First-principles data

GFN1-xTB (tight binding) run on Nb2S6W (P-6m2, No. 187), at 1.5 GPa (remark: doubtful: it relaxed to a cell whose proportions differ from the given one's by over 8%) finished: density of states within about 0.2 eV of the Fermi level = 0.520 states/eV per atom
DFT (LDA) run on Al3CuGe2In3 (P-62m, No. 189) finished: density of states within about 0.2 eV of the Fermi level = 0.443 states/eV per atom